DFT results

Rh-Co compound RhCo3 [P63/mmc, #194], (0001) surface plane, 6.1 Å slab | HSE06 (remark: doubtful: the cells may be in different spin or electronic states, so their differences needn't come from the stated change) | vacuum work function 4.5 eV
BaBiSbO4 [C2/m, #12] | PBEsol+D3 | theoretical bandgap energy 2.7 eV
Hf3Zr2TiN6 (hafnium zirconium titanium nitride) [P-3m1, #164], P on the N site (site 3 of 3), 1-in-24 replacement | r2SCAN+D3(BJ)+SOC (remark: doubtful: it includes the strain energy of another functional's geometry) | substitutional energy 3.0 eV
Co2Ni3Al2 [C2/m], (100) surface, 7.5 Å film | PBEsol | E_surf 2.5 J m-2
wurtzstannite Cu2HgGeS4, P on the S site (site 3 of 3), 1-in-16 replacement | HSE06 | theoretical widest band gap in the vicinity of the Fermi level 1.068 eV | theoretical energy gap between occupied and unoccupied states 0.000 eV [lab value: undoped Cu2HgGeS4 (high-temperature orthorhombic, Pmn21): band gap 1.6 eV]
ZnGa2Se2S2 [P-42m, #111] | PBEsol | bulk modulus B0 52 GPa
Pt3Pd13 [Amm2], neutral Pt-on-Pd antisite (site 7 of 7), 32-atom cell, Pt-rich | r2SCAN+D3(BJ) (remark: doubtful: it includes the strain energy of another functional's geometry) | defect formation enthalpy ΔHf -0.1 eV
TaNb4W5 [P4/mmm], neutral W vacancy (site 2 of 3), 40-atom cell, from the pure elements | r²SCAN | defect formation enthalpy ΔHf 3.2 eV
Ti3VC2P2 [P3m1] | r²SCAN | lattice parameter a 3.153 Å | lattice parameter c 11.29 Å | mass density 4.791 g/cc | mean NN distance 2.222 Å | minimum atomic pair distance r_min 2.115 Å
Hf2Ti2N (hafnium titanium nitride) [Cmmm, #65] | PBEsol (remark: doubtful: it relaxed to a cell whose proportions differ from the given one's by over 8%) | bulk modulus B0 151 GPa
ZnHgGe2P3As [P1, #1] | SevenNet-l3i5+D3(BJ) (machine-learned potential) | cell volume per atom 22 A^3/atom
LaZn2GaGe (lanthanum zinc gallium germanide) [P4/nmm, #129] | BLYP | mean density of states in a window of roughly ±0.4 eV centred on EF 0.258 states/eV per atom
Ta-Nb compound TaNb2, (001)-oriented film, approximately 10 Å thick, with Hf on the outermost Nb sites | r²SCAN | vacuum work function 3.5 eV
Zr3TiO8 [Cm] | rigid-ion Morse (force field) | formation energy referenced to the C2/m phases of TiO2 and ZrO2 20.10 meV/atom
Mg-Y-Co compound Mg3Y2Co2 [Cmmm, #65], (100) surface plane, 3.7 Å slab | HISS (remark: doubtful) | vacuum work function 3.2 eV
Ta4ZnGaC2 (tantalum zinc gallium carbide) [P-6m2, #187], (11-20) surface plane, 4.6 Å slab | PBEsol | vacuum work function 3.8 eV